low-density a-InGaZnO4 (ρ = 5.24 g/cm³), In atom (with a share of the trapped electrons; neighbours O at 2.11, 2.15 and 2.18 Å; nearest metal Zn at 2.60 Å; 2.73 Å from the defect) at interstitial H (charge -1; as a hydroxyl; nearest metals Ga at 2.5 Å, Zn at 2.5 Å, In at 2.7 Å, Zn at 3.0 Å and In at 3.1 Å)
functional: r²SCAN ΔSCF
remark: not checked against measurements; a learned potential made the glass; it may ionize in a larger cell; metals trap two of the electrons, and in HSE06 such forms are almost never as stable as charge +1; includes a lasting rearrangement of the glass; without the cell's charged background, about 0.2 eV higher per unit of positive charge
ΔEB(In 3d) with respect to the pristine-film In average: -0.69 eV